r2SCAN+rVV10 predicts that Ga5SbSe2Te7 [P3m1] has a ΔHf of -0.24 eV per atom.